DFT results

crystal	space group	case	method	result
orthorhombic NbCoAs(010)	Pnma, No. 62	5.6 Å film	GGA-PBEsol	mean nearest-neighbour distance 2.373 Å; slab thickness between the outermost nuclei 4.191 Å; smallest interatomic separation 2.242 Å
cubic Au(311)	Im-3m, No. 229	6.4 Å film	r²SCAN	mean nearest-neighbour distance 2.762 Å; slab thickness between the outermost nuclei 4.739 Å; smallest interatomic separation 2.757 Å
hexagonal MgZnGa(11-20)	P-6m2, No. 187	13.0 Å film	r²SCAN	mean nearest-neighbour distance 2.661 Å; slab thickness between the outermost nuclei 11.23 Å; smallest interatomic separation 2.500 Å
monoclinic Cd2Zn3S5(100)	C2, No. 5	4.4 Å film	HSE	mean nearest-neighbour distance 2.303 Å; slab thickness between the outermost nuclei 3.446 Å; smallest interatomic separation 2.176 Å
Mo2Cr	P-3m1	(0001) surface, 10.6 Å film	r²SCAN	mean nearest-neighbour distance 2.484 Å; slab thickness between the outermost nuclei 9.256 Å; smallest interatomic separation 2.409 Å
monoclinic CaTlI3	P21/m, No. 11	2D sheet, 4 layers	r2SCAN+rVV10	mean nearest-neighbour distance 3.154 Å; thickness excluding van der Waals radii 25.40 Å; average spacing between adjacent layers 7.067 Å
CdHg2Te3	I-4m2	(100) surface, 4.6 Å film	r²SCAN	mean nearest-neighbour distance 2.763 Å; slab thickness between the outermost nuclei 2.910 Å; smallest interatomic separation 2.762 Å
monoclinic TaNb4Se2S2(001)	C2/m, No. 12	20.8 Å film	r²SCAN	mean nearest-neighbour distance 2.580 Å; slab thickness between the outermost nuclei 19.62 Å; smallest interatomic separation 2.489 Å